DFT results

monoclinic MgNSc₃ (Pm, no. 6); r²SCAN; ωp 2.12 eV; √⟨v_F²⟩ 2.30 ×10⁵ m/s; ρλ 26.7 ×10⁻¹⁶ Ω m²; minimum plasma frequency 1.40 eV; maximum plasma frequency 2.57 eV; product of resistivity and electron mean free path along the most favourable axis 19.4 ×10⁻¹⁶ Ω m²
Y4PdAg3 (P4/mmm); r²SCAN; ωp 5.01 eV; √⟨v_F²⟩ 5.93 ×10⁵ m/s; ρλ 12.1 ×10⁻¹⁶ Ω m²; minimum plasma frequency 4.87 eV; maximum plasma frequency 5.08 eV; product of resistivity and electron mean free path along the most favourable axis 11.4 ×10⁻¹⁶ Ω m²
tetragonal CuZr₂; r²SCAN; ωp 3.79 eV; √⟨v_F²⟩ 4.46 ×10⁵ m/s; ρλ 16.1 ×10⁻¹⁶ Ω m²; minimum plasma frequency 3.43 eV; maximum plasma frequency 3.96 eV; product of resistivity and electron mean free path along the most favourable axis 14.2 ×10⁻¹⁶ Ω m²
tetragonal In₂PdSiSr (I4mm, no. 107); r²SCAN; ωp 5.17 eV; √⟨v_F²⟩ 8.14 ×10⁵ m/s; ρλ 15.2 ×10⁻¹⁶ Ω m²; minimum plasma frequency 5.04 eV; maximum plasma frequency 5.23 eV; product of resistivity and electron mean free path along the most favourable axis 15.1 ×10⁻¹⁶ Ω m²